Simulation summary

With PBEsol on r2SCAN geometries, we obtain for Ru-site Nb in amorphous Ru72B28 (site-averaged) (remark: not checked against measurements; a learned potential made the glass) an E_sub with μ_Nb and μ_Ru set to the bulk elements of -0.81 eV.
With rev-vdW-DF2, we obtain for the NbSi2(10-12) slab with one Rh atom substituted at the Nb site 4.1 Å below its Si-terminated surface (remark: this method missed its lab check on pure metals) a Rh_Nb defect formation energy with chemical potentials from solid Rh and solid Nb of 0.89 eV.
Calculations on W in place of one Si atom 5.1 Å below the Si/Ti-terminated Ti5Si3(0001) surface with rev-vdW-DF2 (remark: this method missed its lab check on pure metals; run without spin, though it may be magnetic) yield a W_Si defect formation energy with chemical potentials from solid W and solid Si of 3.15 eV.
Calculations on W-site Zn in amorphous Ni55W45 (site-averaged) with RPBE on r2SCAN geometries (remark: not checked against measurements; a learned potential made the glass; only 1 site gave a value) yield an E_sub with μ_Zn and μ_W set to the bulk elements of 0.41 eV.
Calculations on Pd in place of one Si atom 4.4 Å below the Si-terminated tetragonal WSi2(112) surface with RPBE on rescaled rev-vdW-DF2 geometries (remark: the same calculation in rev-vdW-DF2 missed its lab check on pure metals) yield a Pd_Si defect formation energy with chemical potentials from solid Pd and solid Si of 1.97 eV.
Calculations on the N-terminated (10-11) surface of epsilon-phase TaN containing one Ru-on-Ta point defect at a depth of 0.9 Å with RPBE on rescaled rev-vdW-DF2 geometries (remark: the same calculation in rev-vdW-DF2 missed its lab check on pure metals) yield a Ru_Ta defect formation energy with chemical potentials from solid Ru and solid Ta of 1.97 eV and a segregation energy relative to the equivalent site 3.3 Å below the surface (negative if this site is favored) of -0.88 eV.
With r2SCAN+rVV10 on rescaled rev-vdW-DF2 geometries, we obtain for the ScSi(010) slab with one S atom substituted at the Si site 2.1 Å below its Sc-terminated surface (axes c < a < b) (remark: the same calculation in rev-vdW-DF2 missed its lab check on pure metals; run without spin, though it may be magnetic) a S-for-Si substitutional energy with μ(S) = E(H2S, gas) − E(H2, gas) and μ(Si) = E(solid Si) per atom of -0.90 eV.
Calculations on Si-terminated tetragonal MoSi2(112) with one Mo atom 3.1 Å below the surface replaced by Nb with rev-vdW-DF2 (remark: this method missed its lab check on pure metals) yield a Nb_Mo defect formation energy with chemical potentials from solid Nb and solid Mo of 0.18 eV and a segregation energy relative to the equivalent site 5.0 Å below the surface (negative if this site is favored) of -0.07 eV.
With PBEsol on r2SCAN geometries, we obtain for Ta-site Ga in amorphous Ta75Si25 (site-averaged) (remark: not checked against measurements; a learned potential made the glass) an E_sub with μ_Ga and μ_Ta set to the bulk elements of 0.11 eV.
With BEEF-vdW on rescaled rev-vdW-DF2 geometries, we obtain for Ir-doped Pd(100) (one substitutional dopant, site 1.9 Å below the surface) (remark: the same calculation in rev-vdW-DF2 missed its lab check on pure metals) an Ir_Pd defect formation energy with chemical potentials from solid Ir and solid Pd of 0.47 eV and a segregation energy relative to the equivalent site 3.9 Å below the surface (negative if this site is favored) of 0.04 eV.
Calculations on Sc-doped Rh(100) (one substitutional dopant, site 3.7 Å below the surface) with r2SCAN+rVV10 on rescaled rev-vdW-DF2 geometries (remark: the same calculation in rev-vdW-DF2 missed its lab check on pure metals) yield a Sc_Rh defect formation energy with chemical potentials from solid Sc and solid Rh of -1.98 eV.
With r²SCAN, we obtain for Zr-site Ta in amorphous Zr41Si11N48 (site-averaged) (remark: not checked against measurements; a learned potential made the glass) an E_sub with μ_Ta and μ_Zr set to the bulk elements of 1.11 eV.
With RPBE on rescaled rev-vdW-DF2 geometries, we obtain for a single substitutional Zr impurity in the surface plane of Ti(0001) (remark: the same calculation in rev-vdW-DF2 missed its lab check on pure metals; magnetic, but relaxed without spin) a Zr_Ti defect formation energy with chemical potentials from solid Zr and solid Ti of -0.14 eV and a segregation energy relative to the equivalent site 4.5 Å below the surface (negative if this site is favored) of -0.33 eV.
With rev-vdW-DF2, we obtain for Si/Ti-terminated TiSi(210) with one Si atom 5.0 Å below the surface replaced by P (axis convention b < c < a) (remark: this method missed its lab check on pure metals) an E_subst for P replacing Si, with μ(P) = E(PH3, gas) − (3/2)E(H2, gas) and μ(Si) = E(solid Si) per atom of -0.84 eV.
Calculations on a single substitutional Sb impurity in the surface plane of Ru(10-11) with BEEF-vdW on rescaled rev-vdW-DF2 geometries (remark: the same calculation in rev-vdW-DF2 missed its lab check on pure metals) yield an E_subst for Sb replacing Ru, with μ(Sb) = E(SbH3, gas) − (3/2)E(H2, gas) and μ(Ru) = E(solid Ru) per atom of -3.28 eV and a segregation energy relative to the equivalent site 4.4 Å below the surface (negative if this site is favored) of -2.71 eV.
Calculations on Ru-site Au in amorphous Ru46W28N26 (site-averaged) with PBEsol on r2SCAN geometries (remark: not checked against measurements; a learned potential made the glass; only 2 sites gave a value) yield an E_sub with μ_Au and μ_Ru set to the bulk elements of 0.64 eV.
With BEEF-vdW on rescaled rev-vdW-DF2 geometries, we obtain for substitutional H at the Rh site 2.3 Å below the Al/Rh-terminated RhAl(110) surface (H displaced to one side of the vacant site, energy includes forming the vacancy) (remark: the same calculation in rev-vdW-DF2 missed its lab check on pure metals) a ΔE_sub for H replacing Rh, gas-phase ½ H2 and solid Rh references of 2.64 eV and a segregation energy relative to the equivalent site 4.3 Å below the surface (negative if this site is favored) of -0.37 eV.
Calculations on Zr on Ni's site in amorphous Ni60Nb40 (mean over sites) with PBEsol on r2SCAN geometries (remark: not checked against measurements; a learned potential made the glass; only 2 sites gave a value) yield an E_sub with μ_Zr and μ_Ni set to the bulk elements of 1.05 eV.
Calculations on one substitutional Sn at a first-layer N site on TiN(100) (Sn moves off-site on relaxation) with rev-vdW-DF2 (remark: this method missed its lab check on pure metals) yield a substitution energy (Sn taken from solid α-Sn, N returned to gaseous NH3 minus 3/2 H2) of 1.80 eV and a segregation energy relative to the equivalent site 4.3 Å below the surface (negative if this site is favored) of -9.07 eV.
Calculations on S substituted for one Si atom 0.3 Å below the Si-terminated C49-TiSi2(021) surface (a < c < b setting, S displaced off-site) with RPBE on rescaled rev-vdW-DF2 geometries (remark: the same calculation in rev-vdW-DF2 missed its lab check on pure metals; the real surface would probably be partly covered by its own adatoms) yield a S-for-Si substitutional energy with μ(S) = E(H2S, gas) − E(H2, gas) and μ(Si) = E(solid Si) per atom of -1.21 eV and a segregation energy relative to the equivalent site 5.1 Å below the surface (negative if this site is favored) of -2.21 eV.
With r2SCAN+rVV10 on rescaled rev-vdW-DF2 geometries, we obtain for Ni/Si-terminated NiSi(111) with one Ni atom 4.0 Å below the surface replaced by Sc (lattice constants ordered b < a < c) (remark: the same calculation in rev-vdW-DF2 missed its lab check on pure metals; metastable, as a structure with a displaced host atom lies lower) a Sc_Ni defect formation energy (μ_Sc from solid Sc, μ_Ni from ferromagnetic bulk Ni) of 2.05 eV.
With r2SCAN+rVV10 on rescaled rev-vdW-DF2 geometries, we obtain for Sc-doped W(110) (one substitutional dopant, site 2.2 Å below the surface) (remark: the same calculation in rev-vdW-DF2 missed its lab check on pure metals) a Sc_W defect formation energy with chemical potentials from solid Sc and solid W of 0.29 eV and a segregation energy relative to the equivalent site 4.4 Å below the surface (negative if this site is favored) of 0.10 eV.
With r2SCAN+rVV10 on rescaled rev-vdW-DF2 geometries, we obtain for a single substitutional Sc impurity in the surface plane of Mo(100) (remark: the same calculation in rev-vdW-DF2 missed its lab check on pure metals; run without spin, though it may be magnetic) a Sc_Mo defect formation energy with chemical potentials from solid Sc and solid Mo of -1.81 eV and a segregation energy relative to the equivalent site 4.6 Å below the surface (negative if this site is favored) of -2.31 eV.
Calculations on a single Zr-for-Si substitution in the terminating Si plane of TaSi2(10-12) with RPBE on rescaled rev-vdW-DF2 geometries (remark: the same calculation in rev-vdW-DF2 missed its lab check on pure metals) yield a Zr_Si defect formation energy with chemical potentials from solid Zr and solid Si of 0.86 eV and a segregation energy relative to the equivalent site 4.2 Å below the surface (negative if this site is favored) of -0.92 eV.